MS0 predicts that the (100) Al1 Ca1 Pt1 surface (space group P4/nmm) (slab thickness = 10.5 Å) has a density of states within about 0.2 eV of the Fermi energy of 0.553 states/eV per atom.
vdW-DF3-opt1 predicts that Zr2PtNi2 (space group P4/mbm) has a density of states within about 0.2 eV of the Fermi energy of 0.695 states/eV per atom.